Simulation summary

## lithium strontium thallium chloride (LiSrTlCl6) (space group P312, no. 149)
r²SCAN results
remark: without LO-TO splitting
highest zone-center phonon: 233 cm-1

## Ga3AlP2Sb2 (space group Cmm2)
r²SCAN results
theoretical band gap: 0.57 eV

## intermetallic AuIn (space group Pnma, no. 62)
rMS-RPBEl results
density of states within about 0.2 eV of the Fermi level: 0.290 states/eV per atom

## half-Heusler TaIrGe, +0.8% biaxial strain in the (110) plane
r²SCAN results
theoretical smallest direct gap: 1.884 eV

## barium calcium cadmium oxide (BaCaCdO3) (space group Cmcm, no. 63)
DFT-LDA results
remark: doubtful: it includes the strain energy of another functional's geometry
formation energy: -2.36 eV/atom

## H2CdO2 (space group Cm)
GW (G0W0@PBEsol) results
theoretical smallest direct gap: 3.449 eV

## MgCu3S2Te2 (space group R3m, no. 160)
vdW-DF3-opt2 results
density of states within about 0.2 eV of the Fermi level: 0.557 states/eV per atom

## cesium cadmium yttrium fluoride (CsCdYF6) (space group P312, no. 149)
PET-MAD-S 1.6 (machine-learned potential) results
volume: 21.7 Å³/atom

## intermetallic BaCaIrGa (space group R3m, no. 160)
GGA-PBEsol results
resistivity at 300 K: 88.2 μΩ cm

## intermetallic Ti2CuAl (space group Pmmm, no. 47)
DFT-LDA results
volume: 14.3 Å³/atom

## lanthanum yttrium oxide (La3YO8) (space group Cm, no. 8)
HSE results
highest zone-centre vibration of the computed cell: 917.4 cm⁻¹
energy of mixing from LaO2 and YO2 in the Amm2 structure: -0.696 meV/atom

## intermetallic YNiGa2Al4 (space group P4/mmm, no. 123)
MACE-MPA-0 (machine-learned potential) results
elastic constant C44: 48.73 GPa
Poisson's ratio (Hill average): 0.267
longitudinal speed of sound in a polycrystal: 5.621 km/s
transverse speed of sound in a polycrystal: 3.167 km/s
elastic Debye temperature: 404.0 K